Simulation summary

| Compound | Space group | Case | Theory | Single-axis r.m.s. vibration amplitude of potassium at 298 K calculated with the PBEsol functional [Å] |
|---|---|---|---|---|
| K<sub>3</sub>RbS<sub>2</sub> | P-4m2, tetragonal | element: K | PBEsol, harmonic | 0.160 |
| AlKMgP<sub>2</sub> | C2/m, monoclinic | element: K | PBEsol, harmonic | 0.192 |